We ran GW (G₀W₀@r2SCAN) on orthorhombic Al2Ga3P5 (space group Imm2) and found that its calculated smallest direct gap is 2.353 eV. We ran DFT (r2SCAN) on Ti6Zn2As (space group P-62m) and found that its calculated band gap is 0.0 eV. We ran DFT (LDA) on ZnAlB4 (space group P6/mmm) (on the lattice of MgAlB4) and found that its density of states within about 0.2 eV of the Fermi level is 0.140 states/eV per atom. We ran HSE06+BSE on LiZrNO (space group Pmmn) and found that its refractive index at 589 nm with excitons is 2.637.